Formula, Space group, Case, Theory, Calculated Eg (direct) [eV]
monoclinic Y2C3N6, "C2/m, monoclinic", +2% uniaxial strain parallel to [010], MS2, 2.936